Calculated properties

[one-shot HSE06 on r2SCAN+rVV10 orbitals and geometries] free-standing (110) slab of tetragonal (P42/nmc) ZrO2 with 6 cation layers, indices referred to a 3.6 × 3.6 × 5.2 Å cell, 1 × (2 N substituting for 3 O) per 26 Å² surface cell on each side (remark: not checked against measurements; it may have no barrier to the lower form; only metastable; the k-mesh can miss a band edge): electron affinity from the bulk band edge for the surface with the higher vacuum level = 3.21 eV, electron affinity from the bulk CBM at the surface with the lower vacuum level = 1.49 eV
[HSE06 on r2SCAN+rVV10 geometries] m-HfO2 (010) slab in vacuum (P21/c, 8 cation layers), clean surface (remark: not checked against measurements; the k-mesh can miss a band edge): depth of the bulk conduction band minimum below the mean vacuum level of the two faces = 3.35 eV
[one-shot HSE06 on r2SCAN+rVV10 orbitals and geometries] free-standing (001) slab of polar orthorhombic (Pca21) Hf0.5Zr0.5O2 with 6 cation layers, polar axis along [001], Hf and Zr ordered in alternate layers, 1×2 supercell, F⁻ adsorbates (positive face) paired with substitutional F_O (negative face), 1 of each per 53 Å² (remark: not checked against measurements; the k-mesh can miss a band edge): bulk-referenced electron affinity (positive polarization face) = 3.01 eV, bulk-referenced electron affinity (negative polarization face) = 3.10 eV